{"formula": "PuSe", "sg": "Fm-3m", "case": "W substituting for Pu, 1 in 16", "xc": "PET-OMat-S (machine-learned potential)", "substitutional energy [eV]": 5.87}
{"formula": "MgLaPd2", "sg": "R-3m", "case": "(11-20) surface, 9.0 Å film", "xc": "r2SCAN", "N(E) within ~0.2 eV of E_F [states/eV per atom]": 0.565}
{"formula": "lithium thallium gallium fluoride LiTl2GaF6", "sg": "P-3m1", "xc": "HSE06", "lattice constant a [Å]": 6.036, "unit-cell parameter c [Å]": 5.084}
{"formula": "rubidium sodium cadmium oxide RbNaCdO2", "sg": "C2/c", "case": "(001) face, 7.2 Å thick", "xc": "r2SCAN+D3(BJ)-ATM", "ionization energy [eV]": 3.87}
{"formula": "W3MoGeSi7", "sg": "Imm2", "xc": "optB88-vdW", "N(E) within ~0.4 eV of E_F [states/eV per atom]": 0.144}
{"formula": "TiVGe", "sg": "P4/nmm", "case": "(001) surface, 14.0 Å film", "xc": "r2SCAN", "net magnetization [μ_B/atom]": 0.24}
{"formula": "cubic indium nitride", "case": "P_{In} defect, sublattice concentration 1/16", "xc": "LDA", "remark": "doubtful", "substitutional energy [eV]": -0.31}
{"formula": "Ti-Ru compound Ti2Ru", "sg": "Cmcm", "case": "(010) face, 13.2 Å thick", "xc": "r2SCAN+SOC", "remark": "doubtful: it includes the strain energy of another functional's geometry", "surface formation energy [J/m2]": 2.56}
{"formula": "scandium indium aluminum nitride Sc3In2Al3N8", "sg": "P2/m", "case": "neutral N_{i} defect, 32-atom simulation cell", "xc": "PBEsol", "remark": "doubtful: the moment doesn't fit the electron count, so bands are partly filled on this k-mesh", "calculated largest eigenvalue gap in the neighborhood of the Fermi level [eV]": 0.753, "calculated energy gap between occupied and unoccupied states [eV]": 0.000}
{"formula": "Cu2SiS2Se", "sg": "Imm2", "xc": "PBEsol", "remark": "doubtful: the gap is so narrow that the bands may be inverted", "CBM effective mass [m₀]": 0.30}
{"formula": "K2Li3Br5", "sg": "C2/m", "case": "(010) surface, 8.4 Å film", "xc": "MACE-MPA-0 (machine-learned potential)", "surface formation energy [J/m2]": 0.17}
{"formula": "FeMn2S4", "sg": "Cm", "xc": "HSE06", "max. atomic spin moment m_s [μ_B]": 4.042}
{"formula": "Sn4GeSe10", "sg": "C2/m", "xc": "r2SCAN+D3(BJ)-ATM", "calculated smallest valence-to-conduction band gap at the same k-point [eV]": 0.728}
{"formula": "RaAs2O6(10-11) slab", "sg": "P-31m", "case": "3.5 Å thick", "xc": "HISS", "calculated smallest valence-to-conduction band gap at the same k-point [eV]": 6.380}
{"formula": "Pd2In3", "sg": "P-3m1", "case": "Pt substituting for Pd, 1 in 12", "xc": "SevenNet-0 (machine-learned potential)", "substitutional energy [eV]": -0.01}
{"formula": "Zr-Pt-Ni-Zn compound Zr3PtNi2Zn3", "sg": "P31m", "case": "neutral V_{Ni} defect, 27-atom supercell, elemental reference states", "xc": "r2SCAN", "ΔE_f [eV]": 1.85}